DFT-r2SCAN run on tetragonal PtNiCo₂N [P4/mmm, no. 123] finished: ρ × λ (worst axis) = 14.5 ×10⁻¹⁶ Ω m², transport spin polarisation = 6 %
DFT-r2SCAN run on orthorhombic Pt₅IrTi₂ [Pbam, no. 55] finished: Bader volume averaged over Ti sites = 8.7 Å^3, Bader volume averaged over Ir sites = 16.7 Å^3, Bader volume averaged over Pt sites = 17.0 Å^3
r2SCAN+rVV10 run on rhombohedral GeAs₃ [R3̄m, no. 166] finished: zz component of the Ge electric-field-gradient tensor in its principal axis system = 1.64 ×10²¹ V/m², η of the EFG at Ge = 0.00, magnitude of C_Q(Ge) = 7.78 MHz, highest ν_NQR(Ge) = 1.30 MHz, zz component of the As electric-field-gradient tensor in its principal axis system = -6.65 ×10²¹ V/m², η of the EFG at As = 0.86
r2SCAN+U run on Ba3SrU2O9 [C2] finished: ρ_calc = 7.16 g cm⁻³